Calculated properties

Compound	Case	Theory	Remark	Result
pristine RuAl(110)	ordered monolayer of the carboxylic acid C8H8O2 (R-COOH → RCOO* + ½ H2, R = benzyl)	optB88-vdW on rev-vdW-DF2 geometries	this kind of calculation missed its lab check; r2SCAN+rVV10's magnetism here may be an artefact; at one density or more, a ring has leant over, and binds through its carbons	packing density with the lowest energy per molecule (out of 3.19 and 3.99) 3.99 molecules/nm²
bare tetragonal SrTiO3(001), SrO-ended	ordered monolayer of the carboxylic acid C13H26O2 (R-COOH → RCOO* + H*, R = dodecyl, H* on a surface anion)	rev-vdW-DF2	this kind of calculation missed its lab check; at one density or more, includes a rearrangement of the surface	packing density with the lowest energy per molecule (out of 3.3 and 4.95) 3.30 molecules/nm²
bare Co(0001)	ordered monolayer of the phosphonic acid C10H6F17O3P (R-PO(OH)2 → RPO3* + H2, R = 1H,1H,2H,2H-perfluorodecyl)	optB88-vdW on rev-vdW-DF2 geometries	this kind of calculation missed its lab check	packing density with the lowest energy per molecule (out of 2.72, 3.17 and 3.81) 3.81 molecules/nm²
unmodified HfO2(001) in the monoclinic phase	ordered monolayer of the thiol C11H25NS (R-SH → RS* + H*, R = 11-aminoundecyl, H* on a surface anion)	r2SCAN+rVV10 on rev-vdW-DF2 geometries	this kind of calculation missed its lab check	packing density with the lowest energy per molecule (out of 2.53 and 3.79) 3.79 molecules/nm²
adsorbate-free Cu(110) surface	ordered monolayer of the thiol C6H6S (R-SH → RS* + ½ H2, R = phenyl)	BEEF-vdW on rev-vdW-DF2 geometries	this kind of calculation missed its lab check; without the metal adatoms that real thiolates bind; at one density or more, a ring has leant over, and binds through its carbons	packing density with the lowest energy per molecule (out of 3.19, 3.72 and 4.46) 4.46 molecules/nm²
bare SnO2(110) in the rutile structure	ordered monolayer of the carboxylic acid C12H22O2 (R-COOH → RCOO* + H*, R = undec-10-enyl, H* on a surface anion)	BEEF-vdW on rev-vdW-DF2 geometries	this kind of calculation missed its lab check; sensitive to the slab's thickness; at one density or more, not every molecule is bonded to the surface; at one density or more, protons moved, so the layer isn't quite the equation's product	packing density with the lowest energy per molecule (out of 2.33, 3.11 and 4.66) 2.33 molecules/nm²
bare Ir(111)	ordered monolayer of the thiol C12H23F3S (R-SH → RS* + ½ H2, R = 12,12,12-trifluorododecyl)	optB88-vdW on rev-vdW-DF2 geometries	this kind of calculation missed its lab check	packing density with the lowest energy per molecule (out of 3.14, 3.93 and 4.49) 3.93 molecules/nm²
pristine NiAl(110)	ordered monolayer of the thiol C6H5F9S (R-SH → RS* + ½ H2, R = 1H,1H,2H,2H-perfluorohexyl)	r2SCAN+rVV10 on rev-vdW-DF2 geometries	this kind of calculation missed its lab check	packing density with the lowest energy per molecule (out of 2.47, 2.89 and 3.46) 3.46 molecules/nm²
adsorbate-free Ag(111) surface	ordered monolayer of the carboxylic acid C8H8O2 (R-COOH → RCOO* + ½ H2, R = benzyl)	rev-vdW-DF2	this kind of calculation missed its lab check	packing density with the lowest energy per molecule (out of 3.47, 3.97 and 4.63) 3.47 molecules/nm²
bare (1-102) surface of α-Al2O3	ordered monolayer of the amine C4H11N (R-NH2 → RNH2*, R = butyl)	rev-vdW-DF2	this kind of calculation missed its lab check	packing density with the lowest energy per molecule (out of 2.74 and 4.11) 2.74 molecules/nm²
bare WC(0001), ending in W	ordered monolayer of the carboxylic acid C11H5F17O2 (R-COOH → RCOO* + ½ H2, R = 1H,1H,2H,2H-perfluorodecyl)	BEEF-vdW on rev-vdW-DF2 geometries	this kind of calculation missed its lab check; at one density or more, a carboxylate has bent over, and binds through its carbon too	packing density with the lowest energy per molecule (out of 2.28, 2.73 and 3.42) 3.42 molecules/nm²
bare Pd(111)	ordered monolayer of the thiol C4H10S (R-SH → RS* + ½ H2, R = butyl)	r2SCAN+rVV10 on rev-vdW-DF2 geometries	this kind of calculation missed its lab check; r2SCAN+rVV10's magnetism here may be an artefact	packing density with the lowest energy per molecule (out of 3.81, 4.36 and 5.09) 3.81 molecules/nm²
adsorbate-free Ta(110) surface	ordered monolayer of the thiol C6H5F9S (R-SH → RS* + ½ H2, R = 1H,1H,2H,2H-perfluorohexyl)	rev-vdW-DF2	this kind of calculation missed its lab check	packing density with the lowest energy per molecule (out of 2.61, 3.26 and 3.72) 3.26 molecules/nm²
adsorbate-free Au(111) surface	ordered monolayer of the phosphonic acid C2H7O3P (R-PO(OH)2 → RPO3H* + ½ H2, R = ethyl)	rev-vdW-DF2	this kind of calculation missed its lab check; without the herringbone reconstruction	packing density with the lowest energy per molecule (out of 3.43, 3.92 and 4.58) 4.58 molecules/nm²
bare β-Ga2O3(010)	ordered monolayer of the thiol C18H38S (R-SH → RS* + H*, R = octadecyl, H* on a surface anion)	BEEF-vdW on rev-vdW-DF2 geometries	this kind of calculation missed its lab check; at one density or more, includes a rearrangement of the surface	packing density with the lowest energy per molecule (out of 1.46, 2.91 and 4.37) 1.46 molecules/nm²
adsorbate-free Al(111) surface	ordered monolayer of C6H6O (R-OH → RO* + ½ H2, R = phenyl)	r2SCAN+rVV10 on rev-vdW-DF2 geometries	this kind of calculation missed its lab check	packing density with the lowest energy per molecule (out of 3.63, 4.15 and 4.84) 4.84 molecules/nm²
pristine AlN(10-10)	ordered monolayer of the thiol C7H8S (R-SH → RS* + H*, R = benzyl, H* on a surface anion)	rev-vdW-DF2	this kind of calculation missed its lab check	packing density with the lowest energy per molecule (out of 2.59, 3.24 and 4.32) 2.59 molecules/nm²
pristine ZrN(100)	ordered monolayer of the thiol C6H6S (R-SH → RS* + ½ H2, R = phenyl)	rev-vdW-DF2	this kind of calculation missed its lab check	packing density with the lowest energy per molecule (out of 3.18, 3.82 and 4.77) 3.18 molecules/nm²
bare rutile TiO2(110)	ordered monolayer of the carboxylic acid C12H22O2 (R-COOH → RCOO* + H*, R = undec-10-enyl, H* on a surface anion)	rev-vdW-DF2	this kind of calculation missed its lab check; sensitive to the slab's thickness; at one density or more, not every molecule is bonded to the surface; at one density or more, protons moved, so the layer isn't quite the equation's product	packing density with the lowest energy per molecule (out of 2.61, 3.49 and 5.23) 2.61 molecules/nm²
bare GeO2(110) in the rutile structure	ordered monolayer of the phosphonic acid C8H19O3P (R-PO(OH)2 → RPO3H* + H*, R = octyl, H* on a surface anion)	rev-vdW-DF2	this kind of calculation missed its lab check; sensitive to the slab's thickness; at one density or more, not every molecule is bonded to the surface; at one density or more, a proton has passed between the heads, so the equation gives their average form	packing density with the lowest energy per molecule (out of 2.8, 3.74 and 4.2) 2.80 molecules/nm²
pristine TiN(100)	ordered monolayer of the sulfonic acid C10H5F17O3S (R-SO3H → RSO3* + ½ H2, R = 1H,1H,2H,2H-perfluorodecyl)	optB88-vdW on rev-vdW-DF2 geometries	this kind of calculation missed its lab check	packing density with the lowest energy per molecule (out of 2.8, 3.2 and 3.74) 3.74 molecules/nm²
bare θ-TaN(0001), ending in Ta	ordered monolayer of the thiol C8H18S (R-SH → RS* + ½ H2, R = octyl)	optB88-vdW on rev-vdW-DF2 geometries	this kind of calculation missed its lab check	packing density with the lowest energy per molecule (out of 3.84, 4.48 and 5.38) 4.48 molecules/nm²
adsorbate-free Ti(0001) surface	ordered monolayer of the phosphonic acid C10H6F17O3P (R-PO(OH)2 → RPO3H* + ½ H2, R = 1H,1H,2H,2H-perfluorodecyl)	optB88-vdW on rev-vdW-DF2 geometries	this kind of calculation missed its lab check; r2SCAN+rVV10's magnetism here may be an artefact; at one density or more, a packing with broken molecules is lower, so the layer may not last; at one density or more, without spin, though the layer may be magnetic; at one density or more, a packing that reacted further is lower, so the layer may not last	packing density with the lowest energy per molecule (out of 2.25, 2.69 and 3.37) 2.25 molecules/nm²
adsorbate-free wurtzite-structure ZnO(10-10)	ordered monolayer of C6H6O (R-OH → RO* + H*, R = phenyl, H* on a surface anion)	optB88-vdW on rev-vdW-DF2 geometries	this kind of calculation missed its lab check	packing density with the lowest energy per molecule (out of 2.39, 2.98 and 3.98) 2.98 molecules/nm²